Computed values

Si(001)-(2×1)-H surface with SB steps (unrebonded), reaction Si2H6(g) + H* → SiH3* + SiH4(g) (exchange with a surface group; the molecule's Si atom gives one of its own H atoms to the leaving group, and takes the surface's) at a surface Si atom at a step's edge, A = 4.73 nm² per surface cell
functional: ωB97M-V//r2SCAN+rVV10 with a CCSD(T) cluster correction
remark: not checked against measurements
precursor-state adsorption energy before reaction (negative = bound): -0.39 eV
net reaction energy including product desorption, from separated reactants to separated products: -0.21 eV
energy of the adsorbed products relative to the separated reactants, before desorption: -0.48 eV
desorption energy of the gaseous product: 0.27 eV

low-cristobalite SiO2(101) with 4.9 single silanol groups per square nanometre, reaction O-Hf(OiPr)3* + H2O → O-Hf(OH)(OiPr)2* + iPrOH (co-reactant's ligand exchange; following O-H* + Hf(OiPr)4 → O-Hf(OiPr)3* + iPrOH; the grafted Hf is bonded to one O and one OH of the surface), A = 1.63 nm² per surface cell
functional: RPBE//r2SCAN+rVV10
remark: not checked against measurements; the reference surface relaxed to a lower form
precursor-state adsorption energy before reaction (negative = bound): -0.30 eV
net reaction energy including product desorption, from separated reactants to separated products: -0.22 eV
energy of the adsorbed products relative to the separated reactants, before desorption: -0.04 eV
desorption energy of the gaseous product: -0.17 eV

6-fold site of α-AlF3(01-12), ligand transfer F* + TiCl4 → Cl* + TiFCl3, which hands Cl to a top Al atom (originally bonded to 6 F), surface area of 1.92 nm² per cell
functional: ωB97M-V//r2SCAN+rVV10
remark: not checked against measurements
adsorption energy of the unreacted molecule (negative = exothermic): -1.55 eV
reaction energy ΔE = E(separated products) − E(separated reactants): 0.07 eV
ΔE from separated reactants to adsorbed products, prior to desorption: -1.04 eV
product desorption energy: 1.12 eV

clean GaAs(001) beta2(2x4), reaction HCl(g) → Cl* + H* (dissociative adsorption) at the two atoms of one dimer (bare As and bare As), upper dimer, 2.55 nm² supercell
functional: r2SCAN+rVV10
remark: not checked against measurements
precursor-state adsorption energy before reaction (negative = bound): -0.33 eV
reaction energy with the separated reactants as the zero of energy, to the product: 0.54 eV

otherwise H-covered Si(001)-2×1, reaction PH3(g) → PH2* + H* (dissociative adsorption; PH2 goes to the Si atom and H to the Ge atom) at the two atoms of one dimer (bare Si and bare Ge), 2.36 nm² cell
functional: RPBE//r2SCAN+rVV10
remark: not checked against measurements
precursor-state adsorption energy before reaction (negative = bound): -0.63 eV
reaction energy with the separated reactants as the zero of energy, to the product: -1.45 eV

H-covered 4H-SiC(000-1), reaction SiH2(g) + H* → SiH3* (insertion in a surface bond) at a surface C atom, 0.98 nm² cell
functional: RPBE//r2SCAN+rVV10
remark: not checked against measurements; a structure isn't fully relaxed
precursor-state adsorption energy before reaction (negative = bound): -0.04 eV
reaction energy with the separated reactants as the zero of energy, to the product: -2.21 eV

otherwise H-covered Ge(110), reaction Ge2H6(g) → Ge2H5* + H* (dissociative adsorption) at two bonded surface atoms (bare Ge and bare Ge), 1.36 nm² cell
functional: HSE06-D3(BJ)//r2SCAN+rVV10
remark: not checked against measurements
precursor-state adsorption energy before reaction (negative = bound): -0.62 eV
reaction energy with the separated reactants as the zero of energy, to the product: -2.02 eV

fluorinated anatase TiO2(001), with 4.7 terminal F per nm², etch step HCl(g) → Cl (on 1 Ti) + H (on 1 O) (HCl splitting its H-Cl bond, starting over Ti and O), surface area of 1.28 nm² per cell
functional: ωB97M-V//r2SCAN+rVV10
remark: not checked against measurements
adsorption energy of the unreacted molecule (negative = exothermic): -0.22 eV
reaction energy with the separated reactants as the zero of energy: -0.62 eV